DFT results

With r2SCAN on HSE06 geometries, we obtain for La on Zr's site in monoclinic ZrO2 (P21/c) (charge +1, spin 1, about C1 symmetry, nucleus: Zr with 7 O at 2.05 to 2.21 Å, 2.05 Å from the atom with the most spin) (remark: a lower, rearranged state exists) a ⁹¹Zr quadrupole coupling constant CQ of 13.5 MHz and a net spin within the atom's Voronoi cell of -0.023 electrons.